Computed values

According to DFT-PBEsol, CdZnO2 (P3m1) has a V/N of 13.9 Å³ per atom. At the PBE0@PBE level, Zn4Sn2SiGeN8 (P1) shows a calculated smallest valence-to-conduction band gap at the same k-point of 3.045 eV. According to PET-OMAD-S+D3(BJ) (machine-learned potential), chalcopyrite silver aluminum selenide ((100) biaxial strain, ε = -4.5%) (remark: without LO-TO splitting) has a highest optical phonon frequency at Γ of 382 cm⁻¹. According to GFN1-xTB (tight binding), PtNi3Si4 (Pm) (remark: doubtful: it relaxed to a cell whose proportions differ from the given one's by over 8%) has a V/N of 14.5 Å³ per atom. At the MS2 level, rock-salt thorium monocarbide (Fm-3m) shows a V/N of 18.7 Å³ per atom. At the DFT (LDA) level, Al3Sb2As (P3m1) (remark: without LO-TO splitting) shows a highest optical phonon frequency at Γ of 362 cm⁻¹. According to DFT-PBE, CsO3Cl (Pmn21) (+4.5% biaxial strain in the (100) plane) has a calculated electronic band gap of 5.47 eV. According to DFT-PBE, ZnAl (R-3m) (keeping the CdAl lattice) (remark: without LO-TO splitting) has a highest optical phonon frequency at Γ of 95 cm⁻¹. At the rev-vdW-DF2 level, a 2D form of BO2N (remark: doubtful) shows an electron affinity χ of 7.46 eV. At the optB88-vdW level, CdAg (Pm-3m) (keeping the MgAg lattice) (remark: doubtful) shows a ⟨vF⟩ of 14.78 10⁵ m/s. Measurements on InP (F-43m) find a microindentation hardness of 4.1 GPa, a longitudinal speed of sound of 5.13 km/s (zincblende, 300 K), a transverse speed of sound of 3.1 km/s and a Debye temperature of 321 K. According to SevenNet-l3i5 (machine-learned potential), cubic indium phosphide (F-43m) has a Vickers hardness predicted by an empirical model of 5.686 GPa, a longitudinal acoustic velocity (polycrystalline average) of 5.002 km/s, a polycrystalline transverse sound velocity of 2.865 km/s and a Debye temperature from elastic constants of 318.3 K. At the LDA (VWN) level, Li2Pb5 (P4/mbm) (remark: doubtful: the k-mesh, or the interpolation on it, may be too coarse) shows a density of states N(E) averaged over approximately EF ± 0.4 eV of 0.414 states/eV per atom.